First-principles data

V_O in a-In-Zn-O (In:Zn = 1:5) (model 6 (150 atoms/cell), Fermi level at E_C, reservoir ½O₂) was studied in r2SCAN meta-GGA (remark: a learned potential made the glass; not checked against measurements), where its sum of the lowest formation energy and the long-range migration barrier, charge +2 equals 2.73 eV.

Within HSE06 (relaxed in HSE06), interstitial hydrogen in amorphous gallium zinc oxide (Ga:Zn = 1:5) (mean over samples, E_F = E_CBM, vs. ½H₂) (remark: a learned potential made the glass; the activation energy is too high, to judge by measurements) is found to have a sum of the lowest formation energy and the long-range migration barrier, charge +1 of 0.46 eV.

Within HSE06 (relaxed in HSE06), V_O in a-In-Zn-O (In:Zn = 2:1) (model 4 (168 atoms/cell), Fermi level at E_C, reservoir ½O₂) (remark: a learned potential made the glass; not checked against measurements) is found to have a sum of the lowest formation energy and the long-range migration barrier, charge +2 of 2.46 eV.

Within DD-PBE0, hydrogen interstitial (H_i) in amorphous Ga₂O₃ (model 3 (180 atoms/cell), Fermi level at E_C, reservoir ½H₂) (remark: a learned potential made the glass; the activation energy is too high, to judge by measurements) is found to have a sum of the lowest formation energy and the long-range migration barrier, charge +1 of 1.64 eV.